Compound	Method	Remark	Result
loss of one H atom from adsorbed SiH2I2 to the Co/Si-terminated CoSi2(110) surface, leaving SiHI2* and H*	optB88-vdW//rev-vdW-DF2	the same calculation in rev-vdW-DF2 missed its lab check; it probably has a faster way to split; no saddle was found on the path	barrier along the proposed path, relative to the adsorbed reactant 0.17 eV; highest energy on the proposed pathway, relative to the vapour-phase reactant -0.86 eV
Ir(CH3C(O)CC(CH3)O)(C2H4)2* → Ir(C2H4)2* + CH3C(O)CC(CH3)O* on Ir(111)	r²SCAN+rVV10//rev-vdW-DF2	the same calculation in rev-vdW-DF2 missed its lab check; no saddle, as the path falls straight to the products; the top lies below the separated reactants or products	barrier along the proposed path, relative to the adsorbed reactant -0.05 eV
the reaction P2* → 2 P* on Mo(110)	RPBE//rev-vdW-DF2	no saddle was found on the path	barrier along the proposed path, relative to the adsorbed reactant 0.00 eV
cyclopentadienyl transfer from adsorbed Al(N(CH3)2)(Cp) to the Al/Rh-terminated RhAl(110) surface to leave adsorbed Al(N(CH3)2)	rev-vdW-DF2	this method missed its lab check; no saddle, and the path may rise further; the top lies below the separated reactants or products	barrier along the proposed path, relative to the adsorbed reactant -0.01 eV
the reaction Ti(HF)(NH)F2* → Ti(NH)F2* + HF* on N/Ti-terminated TiN(100)	optB88-vdW//rev-vdW-DF2	the same calculation in rev-vdW-DF2 missed its lab check; freeing the products takes more than this barrier; no saddle, as the path falls straight to the products; a reactant or product has no intact minimum	barrier along the proposed path, relative to the adsorbed reactant 0.12 eV
the reaction Al(CH3CH(CH2)CH3)F2* → AlF2* + CH3CH(CH2)CH3* on Al/Ir-terminated IrAl(110)	rev-vdW-DF2	this method missed its lab check; an earlier saddle may be higher; no saddle was found on the path	barrier along the proposed path, relative to the adsorbed reactant 0.31 eV; highest energy on the proposed pathway, relative to the vapour-phase reactant -1.90 eV
CuCl* → Cu* + Cl* on Al-terminated θ-CuAl2(001)	RPBE//rev-vdW-DF2	the surface itself rearranges; no saddle, as the path falls straight to the products	barrier along the proposed path, relative to the adsorbed reactant 0.27 eV; highest energy on the proposed pathway, relative to the vapour-phase reactant -2.45 eV
the reaction AlCpI2* → AlCpI* + I* on Al-terminated Al3Ti(110)	optB88-vdW//rev-vdW-DF2	the same calculation in rev-vdW-DF2 missed its lab check; no saddle was found on the path; the top lies below the separated reactants or products	barrier along the proposed path, relative to the adsorbed reactant 0.00 eV; highest energy on the proposed pathway, relative to the vapour-phase reactant -2.41 eV